DFT results

[rev-vdW-DF2] Rh(acac)(CO)2 adsorbed on Rh(111) precovered with 5.1 C2H5 per nm², 1.57 nm² cell, acac: acetylacetonate: shortest bond from adsorbate Rh to surface Rh = 2.69 Å, shortest bond from adsorbate C to surface Rh = 1.91 Å, longest C-C bond length within the adsorbate = 1.51 Å, Rh-O bond length within the adsorbate = 2.07 Å, longest C-O bond length within the adsorbate = 1.28 Å, longest Rh-C bond length within the adsorbate = 2.03 Å